First-principles data

[LDA] hexagonal NbSSe [P6̄m2]: D(E) averaged from about 0.2 eV below to about 0.2 eV above E_F = 0.881 states/eV per atom